Task: estimate the DD-PBE0 result for interstitial H in loosely packed, low-density amorphous InGaZnO4 (4.75 g/cm³) (remark: a learned potential made the glass; not checked against measurements; some of its traps are shallow in r2SCAN, and may ionise in a larger cell).
Answer: standard deviation across sites of the energy of a hydroxyl next to two trapped electrons relative to the hydride in charge state -1 0.47 eV

Task: estimate the HSE06 (relaxed in HSE06) result for H interstitial in amorphous In-Ga-O (In:Ga = 3:1) (remark: a learned potential made the glass; not checked against measurements; some of its traps are shallow in r2SCAN, and may ionise in a larger cell).
Answer: standard deviation across sites of the energy of a hydroxyl next to two trapped electrons relative to the hydride in charge state -1 0.64 eV

Task: estimate the HSE06 result for H interstitial in amorphous In-Ga-O (In:Ga = 1:2) (remark: a learned potential made the glass; not checked against measurements; some of its traps are shallow in r2SCAN, and may ionise in a larger cell).
Answer: standard deviation across sites of the energy of a hydroxyl next to two trapped electrons relative to the hydride in charge state -1 0.39 eV

Task: estimate the HSE06 result for H_i defect in amorphous In-Ga-Zn oxide, cation ratio In:Ga:Zn = 3:1:1 (remark: a learned potential made the glass; not checked against measurements; some of its traps are shallow in r2SCAN, and may ionise in a larger cell).
Answer: standard deviation across sites of the energy of a hydroxyl next to two trapped electrons relative to the hydride in charge state -1 0.37 eV

Q: What does DD-PBE0 give for H interstitial in amorphous In-Zn-O (In:Zn = 5:1) (remark: a learned potential made the glass; not checked against measurements; some of its traps are shallow in r2SCAN, and may ionise in a larger cell)?
A: The standard deviation across sites of the energy of a hydroxyl next to two trapped electrons relative to the hydride in charge state -1 is 0.38 eV.